Simulation summary

| Compound | Symmetry | Case | Functional | Result |
|---|---|---|---|---|
| Mg2C3 | Pnnm | (100) surface, 15.8 Å film | r²SCAN+D4 | IP 4.93 eV |
| YGa3 | R-3m | - | PET-OMAD-S (machine-learned potential) | formation energy per atom -0.58 eV/atom |